Calculated properties

1. antipolar Pbca Hf0.5Zr0.5O2 (001) slab in vacuum (6 cation layers), indexed on a 10.0 × 5.2 × 5.1 Å cell, Hf and Zr in alternate planes, bare, doped with 1 La for Hf and 1 interstitial H per 53 Å² cell, dopants in the middle layers: r²SCAN+rVV10 (remark: not checked against measurements; includes a rearrangement of a face) dopant solution energy (H2O and hexagonal La2O3 consumed, monoclinic HfO2 formed) 0.405 eV per La, absolute change in vacuum-level offset upon doping 0.18 eV
2. unsupported 6-cation-layer (010) slab cleaved from ferroelectric o-HfO2 (Pca21), polar axis c, 2×1 cell, bare, 2 La for Hf and 1 O vacancy per 53 Å² cell, dopants in the middle layers: r²SCAN on r²SCAN+rVV10 geometries (remark: not checked against measurements; includes the doped film's leaving its phase) solution energy (hexagonal La2O3 consumed, monoclinic HfO2 formed) -0.446 eV per La
3. freestanding (-111)-oriented monoclinic ZrO2 (P21/c) thin film with a thickness of 6 cation layers, bare, doped with 1 La for Zr and 1 F for O per 44 Å² cell, dopants in the middle layers: r²SCAN+rVV10 (remark: not checked against measurements) La doping energy relative to hexagonal La2O3 and HF as reactants and monoclinic ZrO2 and H2O as products 0.004 eV per La, absolute change in vacuum-level offset upon doping 0.38 eV